A (100) slab of Cs4TeHI (space group I4mm) (8.5 Å film) was studied in PBEsol, where its geometric slab thickness excluding atomic radii equals 6.629 Å and its shortest nearest-neighbor distance equals 2.836 Å.

Within r2SCAN, the (10-10) surface of HCoO2 (space group R-3m) (8.2 Å film) is found to have a geometric slab thickness excluding atomic radii of 8.079 Å and a shortest nearest-neighbor distance of 0.977 Å.